compound; symmetry; system; theory; remark; result
pristine Ge(100) in the p(2×2) asymmetric-dimer structure; -; band of the Ge-N stretch of N bonded to two C and Ge (one mode per cell) at the reacting site after the step Hf(NMe2)4 → Hf(NMe2)3* + NMe2*, cell area 1.3 nm²; rev-vdW-DF2; "not checked against measurements; the product may have lower forms"; per-cell infrared absorption intensity for light polarized normal to the surface 1.7 km/mol
a-GaZnO (Ga:Zn = 1:1); -; "Ga atom (bonded to 4 O; 2.46 Å from the defect) at interstitial H (charge -1; as a hydroxyl; nearest metals Zn at 2.2 Å, Ga at 2.5 Å, Zn at 2.5 Å, Zn at 2.7 Å and Ga at 3.0 Å)"; r²SCAN; "such values missed their lab check; a learned potential made the glass; metals trap two of the electrons"; "⁷¹Ga QCC (C_Q) 14.7 MHz; asymmetry ηQ of the quadrupole coupling tensor 0.51"
aminated monoclinic HfO2(001), with 3.8 bridging NH2 and 3.8 bridging OH per nm²; -; recoil ejection of H from the surface, kick along the outward normal to the H atom, which has 1 H-N bond to the surface and is outermost, 1.06 nm² cell at 0 K, one trajectory after a recoil of 5.673 eV; r2SCAN molecular dynamics; -; "site-projected magnetic moment of the H (atomic spheres) at 1.75 fs 0.00 Bohr magnetons; site-projected magnetic moment of the H (atomic spheres) at 4.16 fs 0.23 Bohr magnetons; site-projected magnetic moment of the H (atomic spheres) at 7.81 fs 0.34 Bohr magnetons; site-projected magnetic moment of the H (atomic spheres) at 13.73 fs 0.37 Bohr magnetons; site-projected magnetic moment of the H (atomic spheres) at 20.73 fs 0.38 Bohr magnetons; site-projected magnetic moment of the H (atomic spheres) at 28.01 fs 0.38 Bohr magnetons"
Ga₂O₃ in the amorphous phase; -; "O atom (bonded to 3 Ga; 2.69 Å from the defect) (the lower in shift of 2 such) at an O vacancy (charge +2; the missing O was bonded to 3 Ga; nearest metals Ga at 1.9 Å, Ga at 2.4 Å, Ga at 2.7 Å, Ga at 3.0 Å and Ga at 3.2 Å)"; r²SCAN; "not checked against measurements; a learned potential made the glass; without the cell's charged background, about 0.2 eV higher per unit of positive charge; with the core hole its sign may differ"; "O 1s binding energy shift in the initial-state approximation, relative to the O mean in the pristine film 0.17 eV; O 1s BE shift (initial state only, same atom, defective minus pristine) 0.41 eV"
bare (110)-oriented molybdenum surface; -; "surface Mo atom (bonded to 10 Mo, and to Si of the adsorbate; level with the adsorbate-free surface's top heavy atom; one of 2 alike) beside reacted SiH3 (split into SiH (on Mo) and 2 × H (on Mo)), θ = 0.89 nm⁻²"; RPBE ΔSCF on r2SCAN+rVV10 geometries; "its lab check passed, but had no case like this; other products may be lower"; "Mo 3d5/2 binding energy (referenced to the Fermi level, calibrated to one measured line) 227.60 eV; Mo 3d5/2 CLS relative to the substrate component -0.29 eV"
Mo2C; Pbcn; N migration by the interstitial mechanism, at rest N takes a site of C and pushes that atom out, in the fastest direction, along [001]; PBEsol + harmonic transition-state theory on rescaled r2SCAN geometries and vibrations; "not checked against measurements; the lowest interstitial has a host atom off its site, which may take a high barrier to reach; in the undisturbed crystal it would dissolve less, bind to vacancies more strongly and perhaps move faster; one saddle of the network is mostly a move of host atoms, with an assumed prefactor; most of the impurity would be trapped at vacancies, so a measured diffusivity would be lower; reaching this path from the most stable site may cost more"; "log₁₀ D (D in m²/s) at 100 °C -29.4; log₁₀ D (D in m²/s) at 400 °C -19.2; log₁₀ D (D in m²/s) at 800 °C -14.5; diffusion activation energy Q (from the slope of the Arrhenius plot at 400 °C) 1.69 eV; log10 D0 (D0 in m²/s, T = 400 °C) -6.5"
initially bare Rh(100), after adsorbing 0.9 Cl per nm²; -; reaction Cl(g) → Cl(surface), 1.15 nm² cell; RPBE//r2SCAN+rVV10; r2SCAN+rVV10 missed its lab check; average reaction energy from zero to this coverage -3.14 eV
β-Si₃N₄(0001) with surface densities of 6.0 nm⁻² for NH₂ and 6.0 nm⁻² for NH; -; "band of the Si-N stretch of NH2 bonded to Si (mixed with the motion of the slab's own bonds; 7 modes per cell) at the reacting site before the step N-H* + MoF6 → N-MoF5* + HF, cell area 1.5 nm²"; rev-vdW-DF2; "not checked against measurements; other bonds also changed, which the equation doesn't show"; per-cell infrared absorption intensity for light polarized normal to the surface 140 km/mol
alpha-quartz silicon(IV) oxide; P3₂21; defect pair of Sn substituting for Si and N substituting for O, lowest-energy configuration for each charge state; HSE; not checked against measurements; "minimum principal component of the elastic dipole tensor, charge state -1, Fermi level at the valence band maximum (positive for expansion) -1.1 eV; P2 (principal elastic dipole components ordered P1 ≤ P2 ≤ P3, positive = expansive), q = -1, EF = E_VBM 3.3 eV; highest elastic dipole principal value for the defect with charge -1, Fermi level at the top of the valence band (expansion positive) 8.0 eV"
second transition state in the aqueous cleavage of the Hf-O bond of Hf(OH)3-OAl(OH)2(H2O) (a cluster model of doped or mixed HfO2) by HF2⁻; -; "3 further explicit waters, etchant at 1 mol/L, a path on which the metal first binds the new group; at this point: Hf-F forms"; B3LYP-D4/C-PCM; -; absolute value of the imaginary frequency 119 cm-1
gallium mononitride; -; defect pair of Zn substituting for Ga and Mn substituting for Ga, charge 0, spin 3/2, about Cs symmetry, nucleus: Zn with 4 N at 2.00 to 2.13 Å, part of the defect, 3.2 Å from the atom with the most spin; DD-PBE0 on HSE06 geometries; -; "quadrupole coupling constant of ⁶⁷Zn 22.3 MHz; atomic spin population (Voronoi partitioning) 0.003 electrons"
Zn in place of one Ni atom 4.3 Å below the Al-terminated NiAl(100) surface; -; -; BEEF-vdW on rescaled rev-vdW-DF2 geometries; "the same calculation in rev-vdW-DF2 missed its lab check on pure metals; the clean slab may be magnetic"; substitution energy of Zn for Ni relative to solid Zn and ferromagnetic bulk Ni 1.61 eV
an extra Y atom in amorphous Cu50Zr50; -; relaxed from the largest voids, mean over sites; RPBE on r2SCAN geometries; "not checked against measurements; a learned potential made the glass"; solution energy relative to bulk Y 0.86 eV
aluminium nitride; -; defect pair of Ti substituting for Al and O substituting for N, charge 0, spin 1, about Cs symmetry, nucleus: Ti with 3 N at 2.06 to 2.14 Å and 1 O at 2.16 Å, part of the defect and with the most spin; DD-PBE0 on HSE06 geometries; -; atomic spin population (Voronoi partitioning) 1.628 electrons
a-In–Ga–Zn–O with cation ratio In:Ga:Zn = 3:1:1; -; nearest metal to an H on metal at an O vacancy holding one H (charge +1); HSE06 ΔSCF on r2SCAN geometries; "not checked against measurements; a learned potential made the glass; without the cell's charged background, about 0.2 eV higher per unit of positive charge"; "average Zn 2p chemical shift at 6 zinc sites from the mean zinc binding energy in the defect-free film 0.30 eV; minimum Zn 2p core-level shift (CLS) across 6 Zn sites, referenced to the mean Zn binding energy in the defect-free film 0.00 eV; Zn 2p binding energy minus its mean over Zn atoms in the defect-free film, highest of 6 sites where the atom in question is Zn 0.63 eV"
an adlayer of AlCl on Al/Ru-terminated RuAl(110); -; 1.01 nm² cell; r2SCAN+rVV10//rev-vdW-DF2; "not checked against measurements; the slab's lower magnetic state isn't used"; "average E_ads at 1.0 adsorbates/nm², negative for exothermic adsorption -3.54 eV; average E_ads at 7.9 adsorbates/nm², negative for exothermic adsorption -4.03 eV; average E_ads at 8.9 adsorbates/nm², negative for exothermic adsorption -3.91 eV; average E_ads at 9.9 adsorbates/nm², negative for exothermic adsorption -3.78 eV; average E_ads at 10.9 adsorbates/nm², negative for exothermic adsorption -3.51 eV; average E_ads at 11.8 adsorbates/nm², negative for exothermic adsorption -3.27 eV"
bare (110)-oriented niobium surface; -; ordered monolayer of the carboxylic acid C11H5F17O2 (R-COOH → RCOO* + ½ H2, R = 1H,1H,2H,2H-perfluorodecyl), 3.72 molecules/nm², 2 per cell; optB88-vdW on rev-vdW-DF2 geometries; "this kind of calculation missed its lab check; such changes were mostly too negative; noisy by about 0.05 eV; a carboxylate has bent over, and binds through its carbon too"; work-function modification Δϕ due to the coating 1.11 eV
a-In–Ga–Zn–O with cation ratio In:Ga:Zn = 3:2:1; -; "In atom (bonded to 6 O; 2.66 Å from the defect) at interstitial H (charge -1; as H on metal; nearest metals In at 1.8 Å, In at 1.9 Å, In at 2.7 Å, In at 3.0 Å and Zn at 3.2 Å)"; r²SCAN; "such values missed their lab check, which had only other elements; a learned potential made the glass; usually not the lowest form at this charge"; "C_Q (e²qQ/h) of ¹¹⁵In 357 MHz; asymmetry ηQ of the quadrupole coupling tensor 0.64"
diamond(111), with one H on each top C atom; -; ordered monolayer of the alkene C8H8 (C-H* + R-CH=CH2 → C-CH2CH2R*, R = phenyl); optB88-vdW on rev-vdW-DF2 geometries; this kind of calculation missed its lab check; molecular areal density of lowest energy per molecule (candidates 3.65, 4.56 and 5.21) 4.56 molecules/nm²
interstitial H near the interface of amorphous La2O3 on amorphous HfO2; -; 1.2 Å into the amorphous La2O3 from interface 1, bonded to 1 O at charge +1, bonded to 3 La at charge -1; HSE; "one site in one model; a metastable level; includes a wider rearrangement of the stack; the H stays a proton, with its electrons on the stack's own atoms; not converged with the cell's size; this method missed its lab check; includes rebonding"; "optical (vertical) transition level ε_opt(0→+1) with respect to the valence band maximum of amorphous La₂O₃ 2.65 eV; energy gained by relaxing the defect in charge state +1 from the geometry of charge state 0 1.46 eV; total mass-weighted displacement, +1/0 25.4 amu^½ Å"
Sc₂O₃ glass; -; one triplet O2 molecule, closest guest–host pair O···O at 2.02 Å, in one cell's bottleneck centred 1.96 Å from the nearest atom of the glass without the guest; PBE0-D3(BJ) on r2SCAN+rVV10 geometries; "not checked against measurements; a learned potential made the glass; bonds of the glass change; the search can miss sites where the gas takes an electron or reacts; for the intact gas, which may also react with the glass; the gas is partly an ion, which semilocal DFT favours; some of the gas's spin passes to the glass; a lower path may be missing"; "permeation barrier (highest point on the lowest-barrier path through the glass, relative to the free gas) 4.72 eV; migration barrier from the lowest-energy site to the highest saddle point on the most favorable path through the glass 2.82 eV"
clean m-ZrO₂(1̄11); -; "C atom (in C12H10Co2O6; bonded to H, C and 2 Co) of reacted dicobalt hexacarbonyl tert-butylacetylene (rearranged), θ = 0.75 nm⁻²"; r2SCAN ΔSCF on r2SCAN+rVV10 geometries; "not checked against measurements; other products may be lower"; "core-level C 1s binding-energy shift (relative to C bonded to H, C and 2 Co in gaseous CCTBA) -0.32 eV; initial-state part of the C 1s shift (relative to C bonded to H, C and 2 Co in gaseous CCTBA) 0.81 eV; final-state (screening) part of the C 1s shift (relative to C bonded to H, C and 2 Co in gaseous CCTBA) -1.13 eV"
a single Ag adatom on Ni(111) under 1.5% of biaxial tension; -; -; r2SCAN+rVV10; not checked against measurements; hopping barrier along the easiest diffusion direction 0.063 eV
a-InZnO (In:Zn = 1:3); -; "O atom (bonded to 4 Zn; 3.95 Å from the defect) at interstitial H (charge -1; as H on metal; nearest metals Zn at 1.6 Å, Zn at 1.7 Å, Zn at 2.0 Å, Zn at 2.6 Å and Zn at 3.4 Å)"; r²SCAN; "not checked against measurements; a learned potential made the glass; usually not the lowest form at this charge; without the cell's charged background, about 0.2 eV higher per unit of positive charge; with the core hole its sign may differ"; "O 1s binding energy shift in the initial-state approximation, relative to the O mean in the pristine film 0.24 eV; O 1s BE shift (initial state only, same atom, defective minus pristine) -0.12 eV"